DFT results

According to PBE, rhombohedral CaCN₂ (R3̄m) (-2.4% uniaxial strain along [11-20]) has a lowest optical-branch frequency at the BZ center (negative for an imaginary mode) of 236.0 cm-1, an average ε∞ of 3.374 and a directionally averaged long-wavelength refractive index of 1.837.

According to SevenNet-0 (machine-learned potential), monoclinic In₆P₃AsSb₂ (Pm) has a lowest optical-branch frequency at the BZ center (negative for an imaginary mode) of 33.30 cm-1.